Simulation summary

## monoclinic PtBrCl in Cc, #9
rev-vdW-DF2 results
mean distance from the Pt site to its 4 nearest neighbours: 2.391 Å